Simulation summary

[r2SCAN+rVV10] a shorted capacitor of wurtzite Al0.67Sc0.33N (0001) on Mo(110) and under W(110), 8 cation planes thick, ordered alloy with zigzag chains of the rarer cation, bcc Mo and bcc W strained to fit the film, abrupt single-domain model, polarized away from the top interface, at the interface that the polarization points away from (remark: not checked against measurements): areal density of contacts from the film's N to the electrode's W = 18.1 per nm², shortest length of contacts from the film's N to the electrode's W = 2.05 Å, mean length of contacts from the film's N to the electrode's W = 2.31 Å, areal density of contacts from the film's Al to the electrode's W = 18.1 per nm², shortest length of contacts from the film's Al to the electrode's W = 2.68 Å, mean length of contacts from the film's Al to the electrode's W = 3.05 Å